At the MACE-MPA-0 (machine-learned potential) level, B2 RuAl [Pm-3m, #221] (under biaxial strain of -1.2% in the (001) plane) (remark: without LO-TO splitting) shows a maximum zone-center phonon frequency (no LO-TO splitting) of 303 cm^-1.

According to CHGNet 0.3.0+D3(BJ) (machine-learned potential), Zr11VO24 [Pmm2] (+1% biaxial strain in the (001) plane) has a mean atomic volume of 11.5 A^3/atom.